compound, case, method, remark, result
β-Si3N4(0001) with 6.0 NH2 and 6.0 NH per nm², "F atom (bonded to N of the surface) of reacted ClF3 (split into ClF2 (with no bond to the surface) and F (on N)), coverage 0.67 per nm²", r2SCAN on r2SCAN+rVV10 geometries, other products may be lower, Bader atomic charge q(F) in the electronic ground state -0.36 e
one fluorine atom introduced into the amorphous Ti37Al27C36 structure, "in one cell, at the highest saddle of the easiest endless path, with nearby atoms Al 1.73, Ti 2.01, Al 2.54 Å away", r²SCAN, a learned potential made the glass, net Bader charge of the fluorine atom -0.97 e; approximate volume change per added F atom 14.8 Å^3; largest displacement magnitude among host atoms (on Al) 0.60 Å
non-crystalline HfO2 carrying 6.7 OH per nm² of surface, "F atom (bonded to Cl; one of 2 alike) of intact adsorbed ClF3, coverage 0.84 per nm²", r2SCAN on r2SCAN+rVV10 geometries, "one small patch, and a learned potential made the glass; at best metastable, as a reacted form is lower", Bader atomic charge q(F) in the electronic ground state -0.46 e; range of initial-state F 1s core-level shifts among like atoms (max − min) 0.27 eV
"Si(111), with one H on each top Si atom", "F atom (bonded to Si of the surface) of reacted NF3 (split into F2N (on Si) and F (on Si)), coverage 0.87 per nm²", r2SCAN on r2SCAN+rVV10 geometries, other products may be lower, "Bader atomic charge q(F) in the electronic ground state -0.85 e; final-state Bader charge of F, including the core-hole charge -0.05 e; gain in QTAIM electron population of the adsorbate due to the core hole (exaggerates the charge transfer) 0.16"
pristine copper (111) substrate, "F atom (bonded to 2 Cu of the surface; one of 3 alike) of reacted SF6 (split into F3S (with no bond to the surface) and 3 × F (on Cu)), coverage 1.14 per nm²", r2SCAN on r2SCAN+rVV10 geometries, other products may be lower, "Bader atomic charge q(F) in the electronic ground state -0.71 e; final-state Bader charge of F, including the core-hole charge -0.07 e; gain in QTAIM electron population of the adsorbate due to the core hole (exaggerates the charge transfer) 0.38"
bare Al(111), "F atom (bonded to Al of the surface) of reacted WF6 (split into F5W (on Al) and F (on Al)), coverage 0.91 per nm²", r2SCAN on r2SCAN+rVV10 geometries, other products may be lower, "Bader atomic charge q(F) in the electronic ground state -0.88 e; final-state Bader charge of F, including the core-hole charge -0.07 e; gain in QTAIM electron population of the adsorbate due to the core hole (exaggerates the charge transfer) 0.33"
bare TiN(100), "F atom (bonded to Ti of the surface; one of 3 alike) of reacted ClF3 (split into Cl (on Ti) and 3 × F (on Ti)), coverage 0.86 per nm²", r2SCAN on r2SCAN+rVV10 geometries, other products may be lower, "Bader atomic charge q(F) in the electronic ground state -0.65 e; final-state Bader charge of F, including the core-hole charge 0.01 e; gain in QTAIM electron population of the adsorbate due to the core hole (exaggerates the charge transfer) 0.41"
clean m-ZrO2(-111), "F atom (bonded to 3 Zr of the surface) of reacted F2 (split into 2 × F (on Zr)), coverage 0.75 per nm²", r2SCAN on r2SCAN+rVV10 geometries, other products may be lower, "Bader atomic charge q(F) in the electronic ground state -0.80 e; final-state Bader charge of F, including the core-hole charge -0.04 e; gain in QTAIM electron population of the adsorbate due to the core hole (exaggerates the charge transfer) 0.24"
bare RuAl(110), "F atom (in F5Mo; bonded to Mo) of reacted MoF6 (split into F5Mo (on Al and Ru) and F (on Al and Ru)), coverage 1.00 per nm²", r2SCAN on r2SCAN+rVV10 geometries, other products may be lower, "Bader atomic charge q(F) in the electronic ground state -0.59 e; final-state Bader charge of F, including the core-hole charge 0.02 e; gain in QTAIM electron population of the adsorbate due to the core hole (exaggerates the charge transfer) 0.75"
pristine rhodium (111) substrate, "F atom (bonded to 3 Rh of the surface; one of 2 alike) of reacted F2 (split into 2 × F (on Rh)), coverage 1.01 per nm²", r2SCAN on r2SCAN+rVV10 geometries, other products may be lower, "Bader atomic charge q(F) in the electronic ground state -0.63 e; final-state Bader charge of F, including the core-hole charge -0.05 e; gain in QTAIM electron population of the adsorbate due to the core hole (exaggerates the charge transfer) 0.43"
zinc(II) oxide, "F substitutional on O next to a Na substitutional on Zn, charge 0, atom: F with 3 Zn at 2.10 to 2.13 Å and 1 Na at 2.19 Å, part of the defect", r²SCAN, -, ground-state q_Bader(F) -0.81 e
clean (101) face of TiO2 in the anatase structure, "F atom (bonded to 2 Ti of the surface) of reacted F2 (split into 2 × F (on Ti)), coverage 0.86 per nm²", r2SCAN on r2SCAN+rVV10 geometries, other products may be lower, "Bader atomic charge q(F) in the electronic ground state -0.70 e; final-state Bader charge of F, including the core-hole charge 0.00 e; gain in QTAIM electron population of the adsorbate due to the core hole (exaggerates the charge transfer) 0.28"
Ru(0001) surface with a 1/4 ML p(2×2) oxygen adlayer in hcp hollow sites, "F atom (bonded to Hf; one of 2 alike) of intact adsorbed HfF4, coverage 0.99 per nm²", r2SCAN on r2SCAN+rVV10 geometries, -, "Bader atomic charge q(F) in the electronic ground state -0.69 e; final-state Bader charge of F, including the core-hole charge 0.03 e; gain in QTAIM electron population of the adsorbate due to the core hole (exaggerates the charge transfer) 0.37; range of initial-state F 1s core-level shifts among like atoms (max − min) 0.20 eV"
CH3-functionalized a-SiO2 with 4.1 Si-CH3 sites per nm², "F atom (in BF2; bonded to B; one of 2 alike) of reacted BF3 (split into CH3BF2 (with CH3 from the slab, with no bond to the surface) and F (on Si)), coverage 0.69 per nm²", r2SCAN on r2SCAN+rVV10 geometries, "one small patch, and a learned potential made the glass; other products may be lower", "Bader atomic charge q(F) in the electronic ground state -0.84 e; final-state Bader charge of F, including the core-hole charge -0.01 e; gain in QTAIM electron population of the adsorbate due to the core hole (exaggerates the charge transfer) 0.24"
bare α-Al2O3 (0001) substrate, "F atom (bonded to C; one of 2 alike) of intact adsorbed CHF3, coverage 0.73 per nm²", r2SCAN on r2SCAN+rVV10 geometries, -, "Bader atomic charge q(F) in the electronic ground state -0.67 e; final-state Bader charge of F, including the core-hole charge 0.08 e; gain in QTAIM electron population of the adsorbate due to the core hole (exaggerates the charge transfer) 0.09"
clean NiSi(010) slab (Miller indices referred to the Pnma cell with b shortest), "F atom (bonded to Si of the surface; one of 2 alike) of reacted octafluorocyclobutane (split into C4F6 (with no bond to the surface) and 2 × F (on Si)), coverage 0.89 per nm²", r2SCAN on r2SCAN+rVV10 geometries, "the thin slab distorts; the surface is metastable, as it has a lower form; other products may be lower", "Bader atomic charge q(F) in the electronic ground state -0.86 e; final-state Bader charge of F, including the core-hole charge -0.08 e; gain in QTAIM electron population of the adsorbate due to the core hole (exaggerates the charge transfer) 0.26"